| Compound | System | Method | Remark | Thermochemical threshold energy at 0 K [eV] |
|---|---|---|---|---|
| gas-phase ion-pair formation e⁻ + Ag(PMe3) → Ag⁻ + PMe3⁺ + e⁻ | - | B2GP-PLYP-D3(BJ)//ωB97X-D3(BJ) | not checked against measurements | 7.08 |
| gas-phase dissociative electron attachment e⁻ + TaO(OMe)2 → Ta(OMe)2⁻ + O | - | CCSD(T)//ωB97X-D3(BJ) | not checked against measurements; a ground state's spin is unsure | 7.33 |
| the gas-phase dissociative ionization e⁻ + Zr(iPr)Cl3 → Zr(iPr)Cl2⁺ + Cl + 2 e⁻ | - | r2SCAN-D4//ωB97X-D3(BJ) | not checked against measurements | 11.60 |
| O atom elimination from AsO$_2$Cl upon gas-phase electron capture to leave the AsOCl⁻ anion | - | CCSD(T)//ωB97X-D3(BJ) | not checked against measurements | 1.25 |
| the gas-phase dissociative ionization e⁻ + SeH(tBu) → Se(tBu)⁺ + H + 2 e⁻ | - | ωB97M-V//ωB97X-D3(BJ) | not checked against measurements | 11.59 |
| gas-phase dissociative electron attachment e⁻ + ZnEt(iPr) → ZnEt⁻ + iPr | - | B2GP-PLYP-D3(BJ)//ωB97X-D3(BJ) | not checked against measurements | 1.82 |
| the gas-phase dissociative ionization e⁻ + GeH2(OMe)2 → GeH2(OMe)⁺ + OCH3 + 2 e⁻ | - | r2SCAN-D4//ωB97X-D3(BJ) | not checked against measurements | 10.99 |
| the gas-phase dissociative ionization e⁻ + IrCp(CO)(py) → Ir(CO)(py)⁺ + Cp + 2 e⁻ | py: pyridine | ωB97M-V//ωB97X-D3(BJ) | not checked against measurements | 10.01 |
| H atom elimination from CH$_2$FCN upon gas-phase electron capture to leave the CHFCN⁻ anion | parent molecule: fluoroacetonitrile | PBE0-D3(BJ)//ωB97X-D3(BJ) | not checked against measurements | 2.26 |
| dissociative electron attachment to gas-phase SnF(NH$_2$)$_2$ yielding F⁻ and Sn(NH$_2$)$_2$ | - | B2GP-PLYP-D3(BJ)//ωB97X-D3(BJ) | not checked against measurements | -0.30 |
| gas-phase ion-pair formation e⁻ + SiPhCl3 → SiCl3⁻ + Ph⁺ + e⁻ | - | PBE0-D3(BJ)//ωB97X-D3(BJ) | not checked against measurements | 9.67 |
| gas-phase DEA pathway from SiH$_2$(NiPr$_2$) to the fragment anion NiPr$_2$⁻ and its neutral counterpart SiH$_2$ | - | ωB97M-V//ωB97X-D3(BJ) | not checked against measurements | 2.07 |
| the gas-phase dissociative electron attachment e⁻ + SiCpF → SiF⁻ + Cp | - | B2GP-PLYP-D3(BJ)//ωB97X-D3(BJ) | not checked against measurements | 2.54 |
| the gas-phase dissociative ionization e⁻ + HfHF → HfF⁺ + H + 2 e⁻ | - | r2SCAN-D4//ωB97X-D3(BJ) | not checked against measurements | 9.83 |
| gas-phase dissociative ionization e⁻ + ScCl2(NHMe) → ScCl(NHMe)⁺ + Cl + 2 e⁻ | - | CCSD(T)//ωB97X-D3(BJ) | not checked against measurements | 11.65 |
| the gas-phase dissociative ionization e⁻ + AsH(OMe) → As(OMe) + H⁺ + 2 e⁻ | - | B2GP-PLYP-D3(BJ)//ωB97X-D3(BJ) | not checked against measurements | 16.33 |